When the (100) surface plane of AgPSe (Pnma) (18.4 Å film) is calculated with MS-PBEl, the electronic DOS in a window of about ±0.2 eV centered on the Fermi energy is 0.126 states/eV per atom.

When a sheet of Pd2Te2SeS (P3m1) (1 layer) is calculated with r²SCAN+D3(BJ), the electronic DOS in a window of about ±0.2 eV centered on the Fermi energy is 0.355 states/eV per atom.